First-principles data

| crystal | space group | system | method | remark | result | measured |
|---|---|---|---|---|---|---|
| Si–Ge bond cleavage in Si(GeH3)2F-GeH3 (a cluster model of SiGe) by F⁻ in aqueous solution | - | plus 3 explicit H2O, etchant conc. 1 M, proceeding associatively | ωB97M-V/C-PCM//B3LYP-D4 | this method missed its lab check; ωB97M-V's barriers for Ge and SiGe are far above those from measured etch rates | effective activation Gibbs energy at 25 °C (maximum rise above the lowest preceding minimum, reactants included) 40.8 kJ mol⁻¹; log10 of the per-bond transition state theory rate in s⁻¹ at 25 °C in 1 M etchant 5.6 | - |
| nitrogen interstitial embedded in the layer of an unsupported 2H-MoSe2 monolayer | - | - | HSE06 | the defect holds the carrier little better than the perfect sheet does; the same atoms are lower as another defect; such values missed their lab check | acceptor ionization energy (-/0) 2.10 eV; (-/0) charge transition level below the CBM -0.13 eV; charge-state transition energy E(0/-1) on the absolute vacuum scale -3.62 eV | - |
| bare (0001) face of ruthenium | - | reaction [C3H7O]* + Hf(NMe2)4 → NMe2* + [C3H7O]Hf(NMe2)3 (Hf(NMe2)4 = tetrakis(dimethylamido)hafnium) at a full inhibitor layer of isopropanol (bound by iPrOH → C3H7O* + ½ H2; 3.8 per nm²), less one molecule per cell,, 10 Pa gas pressure, 1.57 nm² cell | transition-state theory on rev-vdW-DF2//r2SCAN+rVV10 | not checked against measurements; from a constrained structure, not a true saddle; the top may be a constrained point on the way into the layer; with estimated vibrations | log10 of the first-order rate constant for reaction of the adsorbed species, in s⁻¹, at 250 °C 9.3 | - |
| CoSi2 | - | type-B ledge (close-packed, with a triangular microfacet as its riser) on the (111)-oriented surface, CaF₂ structure, non-reconstructed, from vicinal (110) with monolayer steps separated by 4.3 Å terraces, complete Si–Co–Si sandwich on top, step-edge termination with the third lowest PBEsol energy midway between the Si-rich and Co-rich limits, fewest neighbors on Co (4), 1 fewer Si per edge repeat than bulk and terraces account for | r2SCAN+rVV10 on rescaled PBEsol geometries | this method missed its lab check | step formation energy per period at chemical potentials midway between the elemental limits 1750 meV; step energy per unit length at chemical potentials midway between the pure-element limits 466.3 meV/Å; step formation energy per period in the Co-rich limit (μ_Co of pure Co) 1426 meV; step formation energy per period in the Si-rich limit (μ_Si of pure Si) 2074 meV | - |
| amorphous HfO2 surface with an OH density of 6.7 nm⁻² | - | bis(cyclopentadienyl)dimethylhafnium adsorbed on a full inhibitor layer of bis(dimethylamino)dimethylsilane (bound by SiMe2(NMe2)2 + H* → SiC4H12N* + C2H7N; 1.7 per nm²), less one molecule per cell,, in-plane cell area 1.19 nm² | transition-state theory on r2SCAN+rVV10 | not checked against measurements; one patch of a glass that a learned potential made; with estimated vibrations | activation energy for molecular desorption from the Arrhenius equation at 250 °C 1.06 eV; log10 of the prefactor of molecular desorption in s⁻¹ at 250 °C 17.8; log10 of the rate constant for non-dissociative desorption in s⁻¹ at 150 °C 5.2; log10 of the rate constant for non-dissociative desorption in s⁻¹ at 250 °C 7.6; log10 of the rate constant for non-dissociative desorption in s⁻¹ at 350 °C 9.2 | - |
| WSi2 | I4/mmm | (101) surface, outer planes as cut: Si/Si/W/Si at depths of 0.0/1.0/2.0/3.0 Å, axes: 3.2 × 3.2 × 7.9 Å | optB88-vdW//rev-vdW-DF2 | not checked against measurements | work function Φ 5.72 eV | WSi2 (I4/mmm): work function = 4.62 eV |
| clean Ge(001)-2×1 | - | reaction SiH3CH3(g) → SiH2CH3* + H* (dissociative adsorption) at the two atoms of one dimer (bare Ge and bare Ge), 2.56 nm² cell | r2SCAN+rVV10 | - | R(Si-Ge) in the transition-state geometry, new bond 2.73 Å; R(H-Ge) in the transition-state geometry, new bond 1.67 Å; transition-state interatomic distance of the Si–H bond broken in the reaction 1.80 Å; lower bound on the TS imaginary frequency 257 cm-1 | - |
| missing O atom near the interface of amorphous ZrO2 with amorphous Al2O3 | - | a-ZrO2 side, 4.1 Å from interface 2, site with 3 Zr nearest neighbors | r2SCAN | one site in one model; a metastable level in HSE06; the glass itself may hold the carrier; not converged with the cell's size; a lower structure may be missing; the same calculation in HSE06 missed its lab check | thermodynamic charge-state transition energy (+2/+1) measured from the valence band top of amorphous ZrO2 3.49 eV | - |
| a-InGaZnO4 obtained at a quenching rate of 270 K ps⁻¹ | - | O atom (bonded to 1 In, 1 Ga and 1 Zn; 2.77 Å from the defect) at an O vacancy (charge 0; the missing O was bonded to 1 In, 1 Ga and 2 Zn; nearest metals Ga at 1.7 Å, In at 1.8 Å, Zn at 2.5 Å, Zn at 2.6 Å and Ga at 3.4 Å) | r2SCAN | such values missed their lab check; a learned potential made the glass | ¹⁷O quadrupole coupling constant (C_Q) 5.47 MHz; ηQ 0.47 | - |
| gas-phase oxidative addition Mo(CH2CHCH2)Cp(CO) + H2 → MoH2(CH2CHCH2)Cp(CO) | - | - | PBE0-D3(BJ)//ωB97X-D3(BJ) | the same calculation in ωB97M-V missed its lab check on transition metals' reaction enthalpies | ΔH of reaction at 298 K -99.9 kJ mol⁻¹ | - |
| gaseous GaMe2(acac) | - | name: (acetylacetonato)dimethylgallium | binary-encounter-Bethe (BEB) theory on Hartree-Fock orbitals with an ωB97M-V threshold | not checked against measurements | Maxwellian electron-impact ionization rate coefficient at Te = 2 eV 4.8e-16 m³/s; Maxwellian electron-impact ionization rate coefficient at Te = 3 eV 3.7e-15 m³/s; Maxwellian electron-impact ionization rate coefficient at Te = 5 eV 2.5e-14 m³/s; Maxwellian electron-impact ionization rate coefficient at Te = 10 eV 1.4e-13 m³/s | - |
| gas-phase dissociation SiHMe(OEt)2 → SiHMe(OEt) + OEt | - | - | r2SCAN-D4//ωB97X-D3(BJ) | not checked against measurements; a structure keeps a stray imaginary mode | energy required to break the bond at T = 0 K 4.73 eV | - |